## La$_{3}$Ga$_{2}$Ge$_{4}$ [C2/m]
DFT-r2SCAN results
near-Fermi-level density of states (DOS, window half-width ≈ 0.2 eV): 0.387 states/eV per atom

## NbMo$_{4}$ [I4/m], (100) slab, thickness t = 3.5 Å
r2SCAN+rVV10 results
near-Fermi-level density of states (DOS, window half-width ≈ 0.2 eV): 1.005 states/eV per atom

## Ag3CuAl2 [P4mm]
GAM results
near-Fermi-level density of states (DOS, window half-width ≈ 0.2 eV): 0.247 states/eV per atom

## ScZrPtPd [F-43m], (110) slab, thickness t = 4.6 Å
DFT-HSE06 results
near-Fermi-level density of states (DOS, window half-width ≈ 0.2 eV): 0.668 states/eV per atom

## vanadium(III) chloride [C2/m]
rVV10 results
near-Fermi-level density of states (DOS, window half-width ≈ 0.2 eV): 0.846 states/eV per atom
near-E$_{F}$ spin polarization: 100 %
highest spin moment of any atom: 1.780 Bohr magnetons

## Fe$_{3}$RhCo$_{2}$ [P4/mmm]
DFT-PBEsol results
near-Fermi-level density of states (DOS, window half-width ≈ 0.2 eV): 0.869 states/eV per atom
near-E$_{F}$ spin polarization: -62.32 %
Hill shear modulus: 89.49 GPa
modulus of elasticity (Hill average): 236.6 GPa
stiffness matrix element C11: 291.6 GPa
stiffness matrix element C12: 173.1 GPa

## Sr$_{2}$P [Fd-3m], (001) slab, thickness t = 6.2 Å
DFT-HSE06 results
near-Fermi-level density of states (DOS, window half-width ≈ 0.2 eV): 0.757 states/eV per atom

## MgAg$_{3}$, (0001) slab, ~7 Å thick, outermost Ag replaced by Cd
DFT-r2SCAN results
near-Fermi-level density of states (DOS, window half-width ≈ 0.2 eV): 0.385 states/eV per atom

## SrPdIn [P-62m], (10-10) slab, thickness t = 13.0 Å
DFT-HSE06 results
remark: doubtful
near-Fermi-level density of states (DOS, window half-width ≈ 0.2 eV): 0.494 states/eV per atom

## Rh$_{2}$Ge [Pnma], (100) slab, thickness t = 5.4 Å
DFT-HSE06 results
near-Fermi-level density of states (DOS, window half-width ≈ 0.2 eV): 0.457 states/eV per atom

## Au$_{3}$Ag$_{2}$In$_{2}$ [C2/m], (001) slab, thickness t = 13.2 Å
SOGGA results
near-Fermi-level density of states (DOS, window half-width ≈ 0.2 eV): 0.307 states/eV per atom

## Pd$_{6}$AlSn$_{2}$ [P-62m], (10-10) slab, thickness t = 6.1 Å
DFT-HSE06 results
near-Fermi-level density of states (DOS, window half-width ≈ 0.2 eV): 0.265 states/eV per atom

## Ti5O2, (001) film, about 8 Å thick
DFT-r2SCAN results
near-Fermi-level density of states (DOS, window half-width ≈ 0.2 eV): 0.788 states/eV per atom

## HfCu$_{2}$Si$_{2}$ [I4/mmm], (100) slab, thickness t = 3.7 Å
r2SCAN+SOC results
near-Fermi-level density of states (DOS, window half-width ≈ 0.2 eV): 0.640 states/eV per atom

## Zn$_{3}$Al [R-3m], (11-20) slab, thickness t = 8.4 Å
TM results
near-Fermi-level density of states (DOS, window half-width ≈ 0.2 eV): 0.308 states/eV per atom

## ScTi$_{2}$PtN [I4/mcm]
DFT-HSE06 results
near-Fermi-level density of states (DOS, window half-width ≈ 0.2 eV): 0.216 states/eV per atom